Computed values

(100) orthorhombic MgCdZn<sub>3</sub>Te<sub>5</sub> surface in Imm2, No. 44, slab thickness = 6.6 Å
functional: DFT (PBEsol)
E<sub>vac</sub> − E<sub>CBM</sub>: 3.77 eV

CoRuNi4Cu6 in Cm
functional: DFT (PBEsol)
density ρ: 9.685 g cm⁻³
average distance from each atom to its closest neighbor: 2.465 Å
length of lattice vector a: 8.662 Å
b-axis lattice constant: 4.984 Å
c: 7.529 Å
conventional unit cell angle β: 125.0 °

orthorhombic HgZnS<sub>2</sub> in Pna2<sub>1</sub>, No. 33, P replacing S (site 1 of 2), substituted fraction x = 1/16
functional: r2SCAN meta-GGA
substitution energy: 2.10 eV

orthorhombic Ba<sub>2</sub>AgGa<sub>4</sub>Ge<sub>3</sub> in C222, No. 21, Zn replacing Ga (site 1 of 3), substituted fraction x = 1/12
functional: HISS
mean density of states in a window of roughly ±0.4 eV centred on E<sub>F</sub>: 0.260 states/eV per atom

rhombohedral ZnMn<sub>2</sub>SnO<sub>6</sub> in R3, No. 146, neutral Mn-on-Sn antisite defect, 40-atom simulation cell
functional: r2SCAN+rVV10
M<sub>tot</sub> per cell: 35 μ_B
max. atomic spin moment m<sub>s</sub>: 4.122 μ_B

trigonal Ba<sub>3</sub>ScFe<sub>2</sub>O<sub>9</sub> in P-3m1, No. 164, neutral Ba vacancy defect (site 1 of 2), 30-atom simulation cell
functional: r2SCAN meta-GGA
mean density of states in a window of roughly ±0.4 eV centred on E<sub>F</sub>: 0.239 states/eV per atom
spin polarization around the Fermi energy: 2.34 %
M<sub>tot</sub> per cell: 13.66 μ_B
max. atomic spin moment m<sub>s</sub>: 2.688 μ_B

CuAgAs2O4 in P1
functional: HLE16
harmonic mean of the directional hole effective masses: 1.619 m_e

trigonal In<sub>4</sub>Ga<sub>2</sub>Te<sub>3</sub>Se<sub>3</sub> in P3m1, No. 156, Bi replacing Te (site 3 of 3), substituted fraction x = 1/9
functional: r2SCAN+D3(BJ)
substitution energy: 1.53 eV

rhombohedral Mg<sub>3</sub>Y<sub>4</sub>Sn in R-3m, No. 166
functional: DFT (PBEsol)
mean density of states in a window of roughly ±0.4 eV centred on E<sub>F</sub>: 0.809 states/eV per atom

orthorhombic InGaSb<sub>2</sub> in Pmc2<sub>1</sub>, No. 26, Pb replacing In, substituted fraction x = 1/8
functional: HSE06 hybrid DFT
remark: doubtful: it includes the strain energy of another functional's geometry
substitution energy: 1.28 eV

Pt<sub>2</sub>Pd<sub>2</sub>Sn, slab model of the (100) surface, film thickness ca. 9 Å, Miller indices {100} in the underlying tetragonal lattice, Cu substitution at the outermost Pd positions
functional: vdW-DF-C09
mean density of states in a window of roughly ±0.2 eV centred on E<sub>F</sub>: 0.496 states/eV per atom

tetragonal Cu<sub>5</sub>AlP in P4/mmm, No. 123, Se replacing P, substituted fraction x = 1/4
functional: r2SCAN-L
mean density of states in a window of roughly ±0.4 eV centred on E<sub>F</sub>: 0.323 states/eV per atom

(010) monoclinic Zr<sub>2</sub>NiS<sub>4</sub> surface in Cm, No. 8, slab thickness = 3.6 Å
functional: r2SCAN meta-GGA
E<sub>vac</sub> − E<sub>CBM</sub>: 4.39 eV

CrGeO4 in I41md, neutral O vacancy (next to 2 Cr and 1 Ge), 36-atom cell, from the pure elements
functional: r2SCAN meta-GGA
formation energy E<sub>f</sub>: 2.84 eV

(100) tetragonal SrAu<sub>2</sub>Al<sub>2</sub> surface in I4/mmm, No. 139, slab thickness = 8.6 Å
functional: r2SCAN+SOC
WF: 3.75 eV

(100) tetragonal IrRhGe<sub>4</sub> surface in I4<sub>1</sub>/amd, No. 141, slab thickness = 8.3 Å
functional: HSE06 hybrid DFT
WF: 4.68 eV

(010) orthorhombic MgInBr<sub>3</sub> surface in Pnma, No. 62, slab thickness = 5.9 Å
functional: HSEsol
calculated bandgap: 4.14 eV

tetragonal WPtAl in I-4m2, No. 119, Cd replacing Al (next to 6 Pt and 6 W), substituted fraction x = 1/8
functional: r2SCAN meta-GGA
substitution energy: 1.95 eV

trigonal Ga<sub>6</sub>P<sub>5</sub>Sb in P3m1, No. 156
functional: r2SCAN meta-GGA
length of lattice vector a: 3.920 Å
c: 19.45 Å

BaTiPt in P4/nmm, Ni substituting for Pt, 1 in 8
functional: DFT-LDA
mean density of states in a window of roughly ±0.4 eV centred on E<sub>F</sub>: 1.107 states/eV per atom

Pt3AuB4 in C222
functional: r2SCAN meta-GGA
formation enthalpy: -0.01 eV/atom

CdAt2 in R-3m
functional: HSE06+D3
electron band mass: 0.15 m_e

monoclinic ScInSi<sub>2</sub>O<sub>7</sub> in C2, No. 5
functional: DFT (PBEsol)
average distance d<sub>avg</sub> from In to the 6 nearest atoms: 2.180 Å
average distance d<sub>avg</sub> from Sc to the 6 nearest atoms: 2.116 Å

orthorhombic Zr<sub>5</sub>Al<sub>3</sub> in Fmmm, No. 69
functional: EAM (force field)
remark: doubtful: it relaxed to a cell whose proportions differ from the given one's by over 8%
Debye temperature derived from elastic moduli: 224.2 K